Calculated properties

Within DFT-PBEsol, PtCu5 intermetallic (P2/m) is found to have a Pt-site bond length averaged over the 12 nearest neighbours of 2.599 Å.
Within DFT-PBEsol, Co4Ni3Pt (P2/m) is found to have a Pt-site bond length averaged over the 12 nearest neighbours of 2.539 Å.